Computed values

Pb2GaLiO6 (10-10) surface [P-31m], 18.7 Å film | GGA-PBEsol (remark: doubtful: the gap is so narrow that the bands may be crossed or inverted) | computed direct gap Eg,dir 0.117 eV
CoTeI [C2/m], sheet, 2 layers | HSE | computed direct gap Eg,dir 1.573 eV